First-principles data

free-standing ZrO2 slab (parent phase: non-polar orthorhombic Pbcn, orientation: (011), cation layers: 8), indexing cell: 5.0 × 5.6 × 5.2 Å, adsorbates: none by HSE06 on r²SCAN+rVV10 geometries (remark: not checked against measurements; the Pbcn crystal isn't quite a minimum; the film left that phase as it relaxed, and what it became depends on the search) → surface excess energy per unit area relative to the parent crystal, averaged over both sides 1.519 J/m², total energy relative to the bulk m-phase (P21/c) 567.6 meV per cation, magnitude of the vacuum-level offset between the two faces 0.01 eV
unsupported 8-cation-layer HfO2 (112) slab cleaved from the tetragonal P42/nmc phase, indices referred to a 3.6 × 3.6 × 5.2 Å cell, 1 × (2 N substituting for 3 O) per 36 Å² surface cell on each side by one-shot HSE06 on r²SCAN+rVV10 orbitals and geometries (remark: not checked against measurements; the film left that phase as it relaxed, and what it became depends on the search) → excess energy normalised to surface area, averaged over both sides, taking the crystal and free NH3 and H2O at 0 K as zero 3.052 J/m², E − E_ref (ref.: bulk monoclinic P21/c with isolated NH3 and H2O at 0 K) 1021.4 meV per cation, energy of the substituted film plus released H2O minus that of the bare film plus consumed NH3, per 3 O replaced by 2 N 3.085 eV
free-standing Hf0.5Zr0.5O2 slab (parent phase: polar orthorhombic Pca21, orientation: (001), cation layers: 6), slab with 4 H2O taken up per side in a 26 Å² cell, c as the polar axis, Hf planes alternating with Zr planes, positive/negative faces defined as cut by one-shot HSE06 on r²SCAN+rVV10 orbitals and geometries (remark: not checked against measurements; the film left that phase as it relaxed, and what it became depends on the search) → slab energy in excess of the bulk crystal and free H2O at 0 K, divided by the total area of both surfaces -0.798 J/m², formation energy relative to monoclinic P21/c bulk and gas-phase H2O at 0 K -152.9 meV per cation